Calculated properties

| Compound | Symmetry | System | Method | Remark | Result | experiment |
|---|---|---|---|---|---|---|
| cubic SnRhMnTi | F4̄3m, cubic | - | SCAN | - | ΔHf -0.53 eV per atom | - |
| monoclinic Al₂Ga₂P₃Sb | C2, monoclinic | at 3 GPa | r2SCAN meta-GGA | - | frequency of the lowest Γ-point optical mode (negative values denote imaginary frequencies) 94.18 cm^-1 | - |
| CuGe2Sb2As | Cm | - | DFT-LDA | doubtful: it includes the strain energy of another functional's geometry | enthalpy of mixing ΔH_mix from the Imm2 end members CuGe₂As₃ and CuGe₂Sb₃ -4.265 meV atom⁻¹ | - |
| tetragonal PbZrO₄ | I4₁/a, tetragonal | - | AM05 | - | theoretical min. direct gap 1.604 eV | - |
| tetragonal AlZnAu₂La | I4̄m2, tetragonal | - | DFT (PBEsol) | - | ΔHf -0.64 eV per atom | - |
| tetragonal NbTl₂CsSe₄ | I4̄2m, tetragonal | - | DD-RSH-CAM | - | theoretical energy gap 3.24 eV | - |
| Ba2N2Br | C2/c | - | DFT (PBEsol) | - | electronic DOS in a window of about ±0.2 eV centered on the Fermi energy 0.448 states/eV per atom | - |
| K2AgIrH6 | P-3m1 | - | HSE06 hybrid DFT | - | frequency of the lowest Γ-point optical mode (negative values denote imaginary frequencies) 16.84 cm^-1 | - |
| Zn2Sn2AsBiSb2 | C2 | - | r2SCAN+D3(BJ)+SOC | - | ΔHf -0.07 eV per atom | - |
| rhombohedral SnInRhBa | R3m, rhombohedral | - | DFT (PBEsol) | - | bulk modulus B0 57 GPa | - |
| trigonal GaCdCsCl₆ | P312, trigonal | on the lattice of CsPbGaCl6 | HSE06 hybrid DFT | - | theoretical min. direct gap 4.515 eV | - |
| cubic IrSbTe | P2₁3, cubic | - | SevenNet-0 (machine-learned potential) | - | volume 22.8 Å³ per atom | - |
| Y3Ag2 | Cmmm | - | HSE06 hybrid DFT | - | volume 27.1 Å³ per atom | - |
| ZnPb2Se3 | P-3m1 | - | rMS-RPBEl | - | theoretical energy gap 0.00 eV | - |
| rhombohedral CdMgTe₂ | R3m, rhombohedral | - | HSE06 hybrid DFT | - | volume 34.5 Å³ per atom | - |
| tetragonal Au₃Lu₂Ca | P4/mmm, tetragonal | - | r2SCAN meta-GGA | - | bulk resistivity × MFP, c direction 17.63 10⁻¹⁶ Ω m² | - |
| tetragonal Pd₅LaP | P4/mmm, tetragonal | - | HSE06 hybrid DFT | - | ΔHf -0.85 eV per atom | - |
| cubic Ir₇Fe | Fm3̄m, cubic | at 10 GPa | HSE06 hybrid DFT | not the ground state; doubtful | electronic DOS in a window of about ±0.2 eV centered on the Fermi energy 0.619 states/eV per atom | - |
| rhombohedral BiNaTe₂ | R3̄m, rhombohedral | - | HSE06 hybrid DFT | - | ΔHf -0.61 eV per atom | - |
| triclinic BiSb₃P₄Te₄ | P1, triclinic | - | HSE06+D3(BJ) | - | theoretical energy gap 0.77 eV | - |
| monoclinic BiAg₅Ba₂Se₆ | C2/m, monoclinic | - | PET-MAD-S 1.6+D3(BJ) (machine-learned potential) | - | ΔHf -0.86 eV per atom | - |
| tetragonal CoFeSrSi₂ | I4̄m2, tetragonal | +0.75% biaxial strain in the (001) plane | PBEsol+DMFT | - | largest local d moment surviving at long times in the paramagnet 0.300 μ_B; largest instantaneous d-shell moment m_inst 1.704 μ_B; quasiparticle mass renormalisation 1.325 | - |
| tetragonal AgCu₂ | P4/nmm, tetragonal | - | DFT (PBEsol) | - | bulk resistivity × MFP, c direction 7.826 10⁻¹⁶ Ω m² | - |
| MgYZn2Hg | I-4m2 | - | DFT (PBEsol) | doubtful: the cell is unstable against strain in DFT | single-crystal elastic constant C11 54.98 GPa; single-crystal elastic constant C12 102.8 GPa; single-crystal elastic constant C13 55.55 GPa; single-crystal elastic constant C33 113.3 GPa; single-crystal elastic constant C44 40.25 GPa | - |
| cotunnite hafnium oxide | - | -2.4% biaxial strain in the (001) plane | r2SCAN meta-GGA | without LO-TO splitting | highest-frequency Γ mode without LO–TO splitting 720 cm^-1 | unstrained HfO2 (monoclinic, P21/c): highest zone-centre phonon = 774 cm⁻¹ (highest Raman-active mode, Raman spectroscopy) |
| orthorhombic MgLi₂Br₂Cl₂ | Cmmm, orthorhombic | - | TM | - | electron band mass 0.34 m_e | - |
| hexagonal Mg₇Sb | P6̄m2, hexagonal | - | DFT-LDA | - | ΔHf -0.08 eV per atom | - |
| triclinic InAlGa₄N₂As₄ | P1, triclinic | - | HSE06 hybrid DFT | - | electronic DOS in a window of about ±0.4 eV centered on the Fermi energy 0.024 states/eV per atom; enthalpy of mixing ΔH_mix from the Cm end members Ga₂AlNAs₂ and Ga₂InNAs₂ 6.303 meV atom⁻¹ | - |
| Al8P4As3Sb | P3m1 | - | HSE06 hybrid DFT | - | theoretical energy gap 0.96 eV | - |
| orthorhombic zirconium monogermanide (ZrGe) | Cmcm, orthorhombic | -3% biaxial strain in the (001) plane | DFT-LDA | - | volume 17.4 Å³ per atom | - |
| tetragonal Al₃In₂P₅ | I4̄m2, tetragonal | at 1 GPa | r2SCAN meta-GGA | - | frequency of the lowest Γ-point optical mode (negative values denote imaginary frequencies) 61.66 cm^-1 | - |
| rhombohedral Mg₂PH | R3̄m, rhombohedral | - | DFT (PBEsol) | - | ε(0) 11.6 | - |